Q: What does DFT-r2SCAN give for Al2 S5 Sr1 Zn1 (P21)?
A: The cell volume per atom is 24 A^3/atom.